Simulation summary

HSE06 + spin-orbit coupling gives the MgS0.125Se0.625Te0.25/MgS0.625Se0.1875Te0.1875 heterojunction grown on InP(001) an electron barrier from the first layer into the second of 0.046 eV, a computed first layer's gap of 2.864 eV and a computed second layer's gap of 3.263 eV. HSE06 + spin-orbit coupling gives AlP0.625Sb0.375/In0.125Ga0.875As0.6875Sb0.3125 on In0.25Al0.75As(001) an electron barrier from the first layer into the second of -0.091 eV, a hole barrier from the first layer into the second of -0.563 eV, a computed first layer's gap of 1.354 eV and a computed second layer's gap of 0.700 eV. HSE06 + spin-orbit coupling gives In0.375Ga0.625As0.5625Sb0.4375/Al0.8125Ga0.1875As0.6875Sb0.3125 on InP(001) an electron barrier from the first layer into the second of 0.570 eV, a hole barrier from the first layer into the second of 0.530 eV, a computed first layer's gap of 0.423 eV and a computed second layer's gap of 1.523 eV. HSE06 + spin-orbit coupling predicts that the GaP/AlP0.5625As0.4375 heterojunction grown on AlP(001) has an electron barrier from the first layer into the second of -0.506 eV, a hole barrier from the first layer into the second of 0.276 eV, a computed first layer's gap of 2.149 eV and a computed second layer's gap of 1.919 eV.